DFT results

freestanding (101)-oriented tetragonal HfO₂ (P42/nmc) thin film with a thickness of 2 cation layers, indexed with a = 3.6 Å, b = 3.6 Å, c = 5.2 Å, coverage of 4 H₂O per 45 Å² on each surface / r2SCAN+rVV10 (remark: not checked against measurements; it may have no barrier to the lower form; only metastable) / change from the bulk in the spacing between cation layers 1 and 2 (counted from the surface, mean of both faces): 3.9 %
a free-standing (110) film of 8 cation layers cut from monoclinic (P21/c) ZrO2, with 1 H2O taken up on each face per 39 Å² cell / r2SCAN+rVV10 (remark: not checked against measurements) / change from the bulk in the spacing between cation layers 1 and 2 (counted from the surface, mean of both faces): -11.1 % / change from the bulk in the spacing between cation layers 2 and 3 (counted from the surface, mean of both faces): 4.8 % / change from the bulk in the spacing between cation layers 3 and 4 (counted from the surface, mean of both faces): -3.4 % / change from the bulk in the spacing between cation layers 4 and 5 (counted from the surface, mean of both faces): 2.2 %